Compound, Symmetry, Case, Method, E_ads(H) from RPBE [eV]
orthorhombic NbAl2, Cmmm, "(311) slab, slab: large", RPBE, -0.55